First-principles data

IrAs (F-43m) was studied in r²SCAN+rVV10, where its density equals 10.96 g/cm³, its cohesive energy equals 5.31 eV/atom and its states at Fermi level equals 0.521 per eV per atom.
Within r2SCAN meta-GGA, rhombohedral Ir3Ca2Si (R-3m) is found to have a density of 11.04 g/cm³, an energy above competing phases of 59 meV/atom and a states at Fermi level of 0.56 per eV per atom.
Within r²SCAN+rVV10, double perovskite BiYBa2O6 (Fm-3m) is found to have a density of 7.03 g/cm³, an energy above competing phases of 7 meV/atom and a cohesive energy of 5.56 eV/atom.
tetragonal HfHg2F8 (I-42m) was studied in r2SCAN meta-GGA, where its density equals 7.83 g/cm³, its energy above competing phases equals 17 meV/atom and its cohesive energy equals 4.02 eV/atom.
tetragonal CrRbCl3 (P4/mbm) was studied in r²SCAN+U, where its density equals 3.18 g/cm³.
tetragonal AgCeSb2 (P4/nmm) was studied in DFT (PBE), where its density equals 7.98 g/cm³, its energy above competing phases equals -77 meV/atom, its cohesive energy equals 3.74 eV/atom and its states at Fermi level equals 1.59 per eV per atom.
Within r2SCAN meta-GGA, trigonal Zn2SrN2 (P-3m1) is found to have a density of 6.10 g/cm³, an energy above competing phases of -24 meV/atom and a cohesive energy of 3.29 eV/atom.
Within r2SCAN meta-GGA, monoclinic Fe3Na2O8 (C2/m) is found to have a density of 3.93 g/cm³, an energy above competing phases of 16 meV/atom and a cohesive energy of 4.45 eV/atom.
Within r2SCAN meta-GGA, orthorhombic VSnCuS4 (Imma) is found to have a density of 4.50 g/cm³, an energy above competing phases of -7 meV/atom, a cohesive energy of 4.14 eV/atom and a states at Fermi level of 0.19 per eV per atom.
Within r²SCAN+D4, triclinic P3O2F11 (P1) (spin-paired calculation) is found to have a density of 2.48 g/cm³.
YSn2 (Cmcm) was studied in r2SCAN meta-GGA, where its density equals 6.85 g/cm³, its energy above competing phases equals -20 meV/atom, its cohesive energy equals 4.19 eV/atom and its states at Fermi level equals 0.39 per eV per atom.
UCoB2 (Pnma) was studied in r2SCAN meta-GGA, where its density equals 11.79 g/cm³, its energy above competing phases equals 158 meV/atom, its cohesive energy equals 5.96 eV/atom and its states at Fermi level equals 0.80 per eV per atom.